We ran DFT (r2SCAN) on aluminum arsenide (space group F-43m) (in shear on (111) along [-1-12], other stresses relaxed) (remark: past the first instability in r2SCAN) and found that its shortest Al-As distance (among the unstrained crystal's neighbours, at the highest stress) is 2.39 Å and its longest Al-As distance (among the unstrained crystal's neighbours, at the highest stress) is 2.61 Å.